At the PBEsol ΔSCF on HSE06 geometries level, an O atom (bonded to 2 Hf at 1.98 Å with an angle of 169°; 1.0 Å from the defect's centre; 2.4 Å into the amorphous HfO2 from the interface) at an O vacancy (charge 0; 1.9 Å into the amorphous HfO2 from the interface) in a stack of amorphous HfO2 on an amorphous InGaZnO4 substrate (remark: atoms' shifts narrowly missed their lab check; one small model of the interface; includes a wider rearrangement of the stack; atoms move off their sites; the carrier is trapped on other atoms nearby) shows an O 1s chemical shift relative to the same atom in the absence of the defect of -0.19 eV, a contribution of initial-state effects to the oxygen 1s XPS shift compared with the same atom without the defect of -0.09 eV and an O 1s chemical shift due to final-state effects, relative to the same atom in the defect-free system of -0.10 eV.
At the PBE0-D3(BJ)/SMD//B3LYP-D4 level, the aqueous Hf(OH)3-OHf(OH)3 + H3PO4 reaction (Hf–O cleavage, HfO2 cluster model) (2 additional explicit waters, etchant concentration 1 mol/L, via initial coordination of the entering group to the metal) (remark: this method missed its lab check; the change with temperature is unreliable; the metal has fewer neighbors than in many solids, so may react far more easily than its film; the metal may hold too few waters; ωB97M-V's barriers on metals are below measured ones; forms with a further bridge, which can be much lower, were left out) shows a lg(k/s⁻¹) per bond from Eyring theory at 80 °C and c(etchant) = 1 mol/L of 6.3 and a lg(k/s⁻¹) per bond from Eyring theory at 160 °C and c(etchant) = 1 mol/L of 7.6.
According to r2SCAN, the O interstitial (O(i)) in gallium mononitride (charge -2, C3v symmetry, local vibrational mode: the 3rd highest of 3 found about its light atoms, degenerate, in a phonon gap) (remark: its lab check passed, but had no case like this) has a ν_harm(¹⁸O) − ν_harm(¹⁶O) for isotopic substitution of the defect O of -6.0 cm⁻¹.
At the rev-vdW-DF2 level, CHOH adsorbed on the Mo(321) surface precovered with 3.6 × 10^14 N(CH3)2/cm² (1.11 nm² of surface per periodic cell) (remark: an adsorbed state may be short-lived) shows an adsorbate net charge from Bader charge analysis of -0.82 e, a change in work function due to adsorption of -0.01 eV and a harmonic ν_max of the adsorbate of 3092 cm⁻¹.
According to PBE0-D3(BJ)//ωB97X-D3(BJ), the gas-phase dissociative electron attachment e⁻ + BMe2Ph → BMePh + CH3⁻ (remark: not checked against measurements) has a thermodynamic threshold energy at 0 K of 4.37 eV.
At the optB86b-vdW on r2SCAN geometries level, vacancy-mediated Mn diffusion in tantalum(III) nitride (space group P-6m2) (substitutional on the N site, paired with V_N) (remark: the same calculation in r2SCAN missed its lab check) shows a diffusion activation energy at constant vacancy concentration of 2.91 eV.
According to r2SCAN molecular dynamics, one impact of a neutral 25 eV O atom on bare (111) face of Cu (0° incidence along the surface normal, b = 0.71 Å and b = 1.90 Å for two top-layer Cu atoms, T_s = 0 K) (remark: one trajectory, not a mean) has a maximum depth d_max of O below the topmost host atom (negative above it) of -0.48 Å and a nearest approach of the impinging particle to any copper atom of 1.15 Å.
According to rev-vdW-DF2, the dissociation of adsorbed Si3H8 into adsorbed SiH3SiHSiH3 and H on CO-precovered Co/Si-terminated CoSi(100) (3.4 CO/nm²) (1.17 nm² of surface per periodic cell) (remark: this method missed its lab check on clean surfaces' barriers; an adsorbate has partly split; the barrier may be too low, as DFT didn't follow the whole path) has an E_a,rev (from separately adsorbed products) of 1.17 eV.